Simulation summary

Fddd BaAu2P4(001) on F-43m ScAuSn(110) | r2SCAN+rVV10 | shortest nearest-neighbor distance across the interface 2.54 angstrom